B1 N1, N knock-on, hexagonal BN structure, bonded to 3 B, 192-atom cell at 0 K, at r2SCAN+rVV10's lattice, kicked about 3° off [-1010], 3° from pointing at a bonded neighbour, on a line that passes 0.1 Å from the B atom 1.4 Å ahead, one trajectory after a recoil of 88.7 eV by r2SCAN molecular dynamics => number of B lattice sites left unoccupied 0.00, number of N lattice sites left unoccupied 1, final count of defect atoms (interstitials + shifted atoms + antisites) 2, number of atoms that replaced another atom of the same element 1, final distance of the primary recoil atom from its original lattice site 0.0 angstrom